DFT results

| Formula | Symmetry | System | Functional | Mean bond length at the Cs site for 6-fold coordination [Å] |
|---|---|---|---|---|
| orthorhombic Cs1 O2 Rb1 | Pmmm, no. 47 | 2 + 2 superlattice | DFT-PBEsol | 2.948 |